Calculated properties

Calculations on ZrFe3Si2 (C2/m) with r²SCAN+DMFT at 600 K with a fixed double counting, paramagnetic, with an assumed rate for phonons yield a DMFT resistivity at 600 K of 158 μΩ cm.